AlAsSe3 (C2/m), neutral Al-on-As antisite, 30-atom cell, from the pure elements / SevenNet-0+D3(BJ) (machine-learned potential) / E_form -1.09 eV
AlTi₈S₉ (R3m, rhombohedral), dopants far apart / DFT (PBEsol) / DOS within ~0.4 eV of EF 0.368 states/eV per atom
Pb2CdSSe2 (I4mm), neutral S vacancy, 30-atom cell, from the pure elements / r2SCAN meta-GGA / E_form 2.42 eV
ilmenite-type TiNiO₃, Sc on the Ti site (Sc_Ti), substitution level 1/8 / PBEsol+DMFT (remark: not the ground state) / largest long-lived d-shell local moment in the paramagnetic state 1.838 μ_B / largest instantaneous d-shell magnetic moment 1.888 μ_B
La3Zn2Al, (110) film, about 13 Å thick, with In for the outermost Al / HSE06 hybrid DFT / electron work function 3.11 eV
ScIn2N3 (Cc), Pb substituting for In (site 2 of 2), 1 in 12 / DFT-LDA (remark: doubtful: it includes the strain energy of another functional's geometry) / substitution energy 2.00 eV
MgBaS₂ (Pmmn, orthorhombic), (010)-oriented surface, t_film = 12.5 Å / WC / calculated E_gap 1.96 eV
Mo₂VS₄ (P-1, triclinic), Cr on the vanadium site (Cr_V), substitution level 1/4 / DFT (PBEsol) / substitution energy 0.65 eV
TiSi3C4 (Cm) / r²SCAN+D3(BJ)-ATM / average volume per atom 10.9 Å^3/atom
In5AlN5As (P1), Ga substituting for In (site 3 of 5), 1 in 10 / HSE06 hybrid DFT / DOS within ~0.4 eV of EF 0.052 states/eV per atom
Al₂Zn₃Mg₂ (C2/m, monoclinic) / r2SCAN meta-GGA / smallest interatomic separation 2.757 angstrom
AgTiZr, film with its surfaces parallel to the (100) planes, thickness ≈ 9 Å / DFT-LDA / calculated E_gap 0.00 eV
In2HfO5 (Cmcm), (001) surface, 16.1 Å film / DFT (PBEsol) / calculated E_gap 2.09 eV
PbBaF₆ (R-3, rhombohedral), (11-20)-oriented surface, t_film = 7.4 Å / DFT (PBEsol) / E_vac − E_CBM 5.98 eV
TaZrLaN₃ (P2₁/m, monoclinic), neutral La vacancy (V_La), 24-atom host supercell / r2SCAN meta-GGA / DOS within ~0.4 eV of EF 0.326 states/eV per atom
Zr3Pt2AuAl3 (P31m), neutral Au-on-Zr antisite, 54-atom cell / MGGAC / DOS within ~0.4 eV of EF 0.489 states/eV per atom